Formula & Space group & Case & Method & Minimum P-Mo distance [Å] & off-centre shift of phosphorus relative to its lattice site [Å] \\
\hline
Mo & Im-3m & substitutional Ti-P pair (both on Mo sites), 108-site supercell, pair separation 4.46 Å, lattice-site separation 4.46 Å, 2 common host neighbors & DFT-r2SCAN & 2.72 & 0.00 \\